Computed values

| Compound | System | Functional | Remark | Initial-state part of the Al 2p shift (relative to the mean line inside the amorphous Al2O3 without the defect) [eV] |
|---|---|---|---|---|
| amorphous ZrO2 on an amorphous Al2O3 substrate | Al atom (bonded to 4 O at 1.76 to 1.95 Å and 1 Zr at 3.20 Å; 1.8 Å from the defect's centre; 1.0 Å into the amorphous Al2O3 from the interface) at an O vacancy (charge +1; spin moment 1 μB; 0.5 Å into the amorphous Al2O3 from the interface) in a stack | PBEsol ΔSCF on HSE06 geometries | atoms' shifts narrowly missed their lab check; one small model of the interface; the frozen core made Al's shifts 12% off in test molecules | 0.04 |